Simulation summary

nickel cobalt vanadium sulfide (NiCo₂VS₄) (P4̄2m); r2SCAN (remark: the magnetic order is undecided); total magnetic moment per atom: 0.6 μ_B/atom
cubic Laves phase Be₂Cu; r2SCAN; total magnetic moment per atom: 0.0 μ_B/atom
VPS₄ (C2/m); r²SCAN+rVV10; total magnetic moment per atom: 0.0 μ_B/atom
B-type neodymia; PBEsol (remark: 4f moments left out); total magnetic moment per atom: 0.0 μ_B/atom
MnFeNi₆ intermetallic (P4/mmm); r2SCAN; total magnetic moment per atom: 1.4 μ_B/atom
Gd₄NaAs₃S₂ (R3̄m); r²SCAN+rVV10 (remark: the magnetic order is undecided); total magnetic moment per atom: 2.8 μ_B/atom
rubidium silver oxide (RbAgO) (I4/mmm); r²SCAN+rVV10; total magnetic moment per atom: 0.0 μ_B/atom
K4AgI2Cl (R-3m); r²SCAN+rVV10; total magnetic moment per atom: 0.0 μ_B/atom